{"compound": "trigonal AgMgMnCl6", "space_group": "P-31c, No. 163", "method": "r²SCAN+U", "field gradient Vzz (Mn) [×10²¹ V/m²]": 0.13, "field gradient's asymmetry (Mn)": 0.00, "quadrupole coupling size (Mn) [MHz]": 1.00, "highest NQR line (Mn) [MHz]": 0.301, "field gradient Vzz (Cl) [×10²¹ V/m²]": 11.8, "field gradient's asymmetry (Cl)": 0.97}
{"compound": "hexagonal Li6MnSe4", "space_group": "P6_3mc, No. 186", "method": "r²SCAN", "field gradient Vzz (Mn) [×10²¹ V/m²]": 0.32, "field gradient's asymmetry (Mn)": 0.02, "quadrupole coupling size (Mn) [MHz]": 2.56, "highest NQR line (Mn) [MHz]": 0.769}
{"compound": "HfRhAl", "space_group": "Pnma", "method": "r²SCAN", "field gradient Vzz (Hf) [×10²¹ V/m²]": 12.1, "field gradient's asymmetry (Hf)": 0.33, "quadrupole coupling size (Hf) [MHz]": 984, "highest NQR line (Hf) [MHz]": 209, "field gradient Vzz (Rh) [×10²¹ V/m²]": 13.0, "field gradient's asymmetry (Rh)": 0.75}
{"compound": "Ca2Pd5Ga2Al", "space_group": "P4/mbm", "method": "r²SCAN", "field gradient Vzz (Ca) [×10²¹ V/m²]": 3.56, "field gradient's asymmetry (Ca)": 0.54, "quadrupole coupling size (Ca) [MHz]": 3.52, "highest NQR line (Ca) [MHz]": 0.731, "field gradient Vzz (Al) [×10²¹ V/m²]": 0.22, "field gradient's asymmetry (Al)": 0.00}
{"compound": "NbVPd14", "space_group": "P4/mmm", "method": "r²SCAN", "field gradient Vzz (Nb) [×10²¹ V/m²]": -1.73, "field gradient's asymmetry (Nb)": 0.00, "quadrupole coupling size (Nb) [MHz]": 13.4, "highest NQR line (Nb) [MHz]": 2.24, "field gradient Vzz (V) [×10²¹ V/m²]": 1.60, "field gradient's asymmetry (V)": 0.00}
{"compound": "Mn2CoInC", "space_group": "P4/mmm", "method": "r²SCAN", "field gradient Vzz (C) [×10²¹ V/m²]": -0.21, "field gradient's asymmetry (C)": 0.00}
{"compound": "rhombohedral Sr2Pt3Cu", "space_group": "R-3m, No. 166", "method": "r²SCAN", "field gradient Vzz (Sr) [×10²¹ V/m²]": -0.57, "field gradient's asymmetry (Sr)": 0.00, "quadrupole coupling size (Sr) [MHz]": 4.21, "highest NQR line (Sr) [MHz]": 0.701, "field gradient Vzz (Cu) [×10²¹ V/m²]": -5.24, "field gradient's asymmetry (Cu)": 0.00}
{"compound": "tetragonal AgBSe2", "space_group": "I-42d, No. 122", "method": "r²SCAN", "field gradient Vzz (Ag) [×10²¹ V/m²]": 9.89, "field gradient's asymmetry (Ag)": 0.00, "field gradient Vzz (B) [×10²¹ V/m²]": 0.091, "field gradient's asymmetry (B)": 0.00, "quadrupole coupling size (B) [MHz]": 0.089, "highest NQR line (B) [MHz]": 0.045}
{"compound": "monoclinic La5YN5", "space_group": "C2/m, No. 12", "method": "r²SCAN", "field gradient Vzz (Y) [×10²¹ V/m²]": -5.69, "field gradient's asymmetry (Y)": 0.68}
{"compound": "orthorhombic Sb(TeO3)Cl", "space_group": "Pnma, No. 62", "method": "r²SCAN+rVV10", "field gradient Vzz (Cl) [×10²¹ V/m²]": -2.99, "field gradient's asymmetry (Cl)": 0.03, "quadrupole coupling size (Cl) [MHz]": 5.91, "highest NQR line (Cl) [MHz]": 2.95}
{"compound": "triclinic MgCoSn2V3(PO4)6", "space_group": "P1, No. 1", "method": "r²SCAN+U", "field gradient Vzz (Mg) [×10²¹ V/m²]": -2.00, "field gradient's asymmetry (Mg)": 0.41, "quadrupole coupling size (Mg) [MHz]": 9.61, "highest NQR line (Mg) [MHz]": 2.80, "field gradient Vzz (Co) [×10²¹ V/m²]": 9.01, "field gradient's asymmetry (Co)": 0.37}
{"compound": "tetragonal Ti5VZn2", "space_group": "I4/mmm, No. 139", "method": "r²SCAN", "field gradient Vzz (V) [×10²¹ V/m²]": -4.97, "field gradient's asymmetry (V)": 0.00, "quadrupole coupling size (V) [MHz]": 6.25, "highest NQR line (V) [MHz]": 1.34, "field gradient Vzz (Zn) [×10²¹ V/m²]": -5.42, "field gradient's asymmetry (Zn)": 0.00}
{"compound": "tetragonal ScNi5Al4", "space_group": "P4/mmm, No. 123", "method": "r²SCAN", "field gradient Vzz (Sc) [×10²¹ V/m²]": -3.18, "field gradient's asymmetry (Sc)": 0.00, "quadrupole coupling size (Sc) [MHz]": 16.9, "highest NQR line (Sc) [MHz]": 3.63}
{"compound": "cubic Pd3In8Ga", "space_group": "Pm-3m, No. 221", "method": "r²SCAN", "field gradient Vzz (In) [×10²¹ V/m²]": 3.82, "field gradient's asymmetry (In)": 0.00, "quadrupole coupling size (In) [MHz]": 71.3, "highest NQR line (In) [MHz]": 11.9, "field gradient Vzz (Ga) [×10²¹ V/m²]": 0.00}
{"compound": "monoclinic RbPbHgBr5", "space_group": "C2/c, No. 15", "method": "r²SCAN+rVV10", "field gradient Vzz (Rb) [×10²¹ V/m²]": 3.58, "field gradient's asymmetry (Rb)": 0.08, "quadrupole coupling size (Rb) [MHz]": 11.5, "highest NQR line (Rb) [MHz]": 5.78, "field gradient Vzz (Pb) [×10²¹ V/m²]": -18.8, "field gradient's asymmetry (Pb)": 0.04}
{"compound": "rhombohedral uranium difluoride dioxide", "space_group": "R-3m, No. 166", "method": "r²SCAN+rVV10", "field gradient Vzz (F) [×10²¹ V/m²]": -5.49, "field gradient's asymmetry (F)": 0.00}
{"compound": "monoclinic SnRuTe", "space_group": "P2_1/c, No. 14", "method": "r²SCAN", "field gradient Vzz (Te) [×10²¹ V/m²]": 25.7, "field gradient's asymmetry (Te)": 0.42}
{"compound": "monoclinic NiCoSb2S2", "space_group": "P2_1, No. 4", "method": "r²SCAN", "field gradient Vzz (Ni) [×10²¹ V/m²]": -1.33, "field gradient's asymmetry (Ni)": 0.32, "quadrupole coupling size (Ni) [MHz]": 5.22, "highest NQR line (Ni) [MHz]": 2.65, "field gradient Vzz (Co) [×10²¹ V/m²]": -1.39, "field gradient's asymmetry (Co)": 0.52}
{"compound": "cubic Cs4NaCd3F12", "space_group": "Im-3m, No. 229", "method": "r²SCAN", "field gradient Vzz (Cs) [×10²¹ V/m²]": -1.54, "field gradient's asymmetry (Cs)": 0.00, "quadrupole coupling size (Cs) [MHz]": 0.127, "highest NQR line (Cs) [MHz]": 0.027, "field gradient Vzz (Na) [×10²¹ V/m²]": 0.00, "field gradient Vzz (Cd) [×10²¹ V/m²]": -4.89}
{"compound": "tetragonal Ca2ScNi3As4", "space_group": "P-4m2, No. 115", "method": "r²SCAN", "field gradient Vzz (Ca) [×10²¹ V/m²]": 0.43, "field gradient's asymmetry (Ca)": 0.49, "quadrupole coupling size (Ca) [MHz]": 0.428, "highest NQR line (Ca) [MHz]": 0.089, "field gradient Vzz (Sc) [×10²¹ V/m²]": 0.74, "field gradient's asymmetry (Sc)": 0.00}
{"compound": "V2Ru3Pt3", "space_group": "Pmmm", "method": "r²SCAN", "field gradient Vzz (V) [×10²¹ V/m²]": 0.86, "field gradient's asymmetry (V)": 0.76, "quadrupole coupling size (V) [MHz]": 1.09, "highest NQR line (V) [MHz]": 0.218}
{"compound": "monoclinic CuAuS4", "space_group": "P2/c, No. 13", "method": "r²SCAN", "field gradient Vzz (Cu) [×10²¹ V/m²]": -0.96, "field gradient's asymmetry (Cu)": 0.76, "quadrupole coupling size (Cu) [MHz]": 5.10, "highest NQR line (Cu) [MHz]": 2.79}
{"compound": "tetragonal La9MgIn2", "space_group": "P4/mmm, No. 123", "method": "r²SCAN", "field gradient Vzz (Mg) [×10²¹ V/m²]": 0.09, "field gradient's asymmetry (Mg)": 0.00, "quadrupole coupling size (Mg) [MHz]": 0.431, "highest NQR line (Mg) [MHz]": 0.129, "field gradient Vzz (In) [×10²¹ V/m²]": -0.04}
{"compound": "monoclinic Ag3F", "space_group": "P2_1/m, No. 11", "method": "r²SCAN", "field gradient Vzz (F) [×10²¹ V/m²]": 4.91, "field gradient's asymmetry (F)": 0.58}